Pt3Sn4 in R-3m by BEEF-vdW -> formation energy per atom -0.5 eV atom⁻¹